Simulation summary

At the HSE06 level, Ni_Al in CuAu-ordered Ga0.5Al0.5As (atomically ordered alloy) (remark: this method missed its lab check on levels) shows an E_ZPL (electron capture, initial charge 0) of 1.47 eV.

At the DD-RSH-CAM level, Mo_Al in ordered In0.25Al0.75As in P-43m (atomically ordered alloy) shows an E_ZPL (electron capture, initial charge +1) of 1.37 eV, a relaxation energy for electron capture in charge state +1 of 0.21 eV, an avg. phonon energy (e⁻ capture at q = +1) of 27 meV, a HR factor S, lower limit (e⁻ capture, charge state +1) of 7.8, a classical activation energy for non-radiative electron capture by a centre of charge +1 of 1.56 eV and a peak emission energy Eem for electron capture at charge +1 (if radiative) of 1.15 eV.

According to HSE06, vanadium at the Sb position in orthorhombic antimony triselenide (4c Wyckoff site, 5 Se neighbors, mean distance 2.84 Å) (remark: this method missed its lab check on levels) has an E_ZPL (electron capture, initial charge 0) of 0.76 eV, a relaxation energy for electron capture in charge state 0 of 0.45 eV, an avg. phonon energy (e⁻ capture at q = 0) of 22 meV, a HR factor S, lower limit (e⁻ capture, charge state 0) of 20.3 and a classical activation energy for non-radiative electron capture by a centre of charge 0 of 0.05 eV.

At the r²SCAN with HSE06 band edges level, As_Mg in ordered Mg0.5Zn0.5O in Pmc2_1 (atomically ordered alloy) (remark: an unsure finite-size correction) shows a zero-phonon line (ZPL) for hole capture at q = +2 of 2.08 eV, an E_rel (h⁺ capture at q = +2) of 1.56 eV, an average phonon energy for hole capture in charge state +2 of 65 meV, a lower bound to the Huang-Rhys S factor for hole capture at a centre in charge state +2 of 24.1 and a classical barrier ΔEb for non-radiative hole capture in the +2 charge state of 0.04 eV.

According to DD-RSH-CAM, Re on Sn's site in Zn2SnO4 in P4122 has a zero-phonon line (ZPL) for hole capture at q = +1 of 2.47 eV, an E_rel (h⁺ capture at q = +1) of 1.24 eV, an average phonon energy for hole capture in charge state +1 of 72 meV, a lower bound to the Huang-Rhys S factor for hole capture at a centre in charge state +1 of 17.3, a classical barrier ΔEb for non-radiative hole capture in the +1 charge state of 0.31 eV and a PL peak position for radiative hole capture by the +1 charge state of 1.23 eV.

According to r²SCAN with HSE06 band edges, Li_Ta in orthorhombic tantalum(V) nitride (4c Wyckoff site, 6 N neighbors, mean distance 2.08 Å) (remark: a charge may not be stable) has an E_ZPL (electron capture, initial charge +2) of 1.21 eV, a relaxation energy for electron capture in charge state +2 of 0.78 eV and a classical activation energy for non-radiative electron capture by a centre of charge +2 of 0.06 eV.

At the r²SCAN with HSE06 band edges + a polaron self-interaction correction level, Li_Sc in cubic scandia in Ia-3 (Wyckoff 8a site, 6-fold coordinated by O, mean neighbour distance 2.12 Å) shows an E_ZPL (electron capture, initial charge -1) of 4.38 eV, a relaxation energy for electron capture in charge state -1 of 1.13 eV, an avg. phonon energy (e⁻ capture at q = -1) of 61 meV, a HR factor S, lower limit (e⁻ capture, charge state -1) of 18.6, a classical activation energy for non-radiative electron capture by a centre of charge -1 of 2.34 eV and a 300 K emission peak width (FWHM) for capture of a CBM electron by the -1 charge state of 0.68 eV.

According to DD-RSH-CAM, Pt on B's site in Al7BN8 in Cm (an ordered alloy) has an E_ZPL (electron capture, initial charge 0) of 3.17 eV, a relaxation energy for electron capture in charge state 0 of 0.72 eV, an avg. phonon energy (e⁻ capture at q = 0) of 80 meV, a HR factor S, lower limit (e⁻ capture, charge state 0) of 9.0, a classical activation energy for non-radiative electron capture by a centre of charge 0 of 2.10 eV and a peak emission energy Eem for electron capture at charge 0 (if radiative) of 2.45 eV.

According to r²SCAN with HSE06 band edges, Cr on Ga's site in Ga3AlP4 in P-43m (an ordered alloy) (remark: this method missed its lab check on levels) has a zero-phonon line (ZPL) for hole capture at q = -1 of 1.21 eV, an E_rel (h⁺ capture at q = -1) of 0.18 eV, an average phonon energy for hole capture in charge state -1 of 31 meV, a lower bound to the Huang-Rhys S factor for hole capture at a centre in charge state -1 of 5.9, a classical barrier ΔEb for non-radiative hole capture in the -1 charge state of 1.47 eV and a FWHM at room temperature of the luminescence from hole capture by a centre of charge -1 of 0.24 eV.

At the r²SCAN with HSE06 band edges level, Pd_i in zircon-type hafnium orthosilicate (remark: a lower state may be missing) shows an E_ZPL (electron capture, initial charge +1) of 3.81 eV, a relaxation energy for electron capture in charge state +1 of 1.20 eV, an avg. phonon energy (e⁻ capture at q = +1) of 68 meV, a HR factor S, lower limit (e⁻ capture, charge state +1) of 17.7, a classical activation energy for non-radiative electron capture by a centre of charge +1 of 1.41 eV and a 300 K emission peak width (FWHM) for capture of a CBM electron by the +1 charge state of 0.72 eV.

At the DD-RSH-CAM level, Sb on Ga's site in Ga7AlAs8 in F-43m (an ordered alloy, on the 4a site with 4 As neighbours at a mean 2.46 Å) shows a zero-phonon line (ZPL) for hole capture at q = +1 of 0.89 eV, an E_rel (h⁺ capture at q = +1) of 0.22 eV, an average phonon energy for hole capture in charge state +1 of 22 meV, a lower bound to the Huang-Rhys S factor for hole capture at a centre in charge state +1 of 10.0, a classical barrier ΔEb for non-radiative hole capture in the +1 charge state of 0.49 eV and a PL peak position for radiative hole capture by the +1 charge state of 0.67 eV.

At the DD-RSH-CAM level, La on In's site in InAl3P4 in P-43m (an ordered alloy) shows an E_ZPL (electron capture, initial charge +1) of 2.35 eV, a relaxation energy for electron capture in charge state +1 of 0.30 eV, an avg. phonon energy (e⁻ capture at q = +1) of 30 meV, a HR factor S, lower limit (e⁻ capture, charge state +1) of 10.2, a classical activation energy for non-radiative electron capture by a centre of charge +1 of 3.48 eV and a peak emission energy Eem for electron capture at charge +1 (if radiative) of 2.05 eV.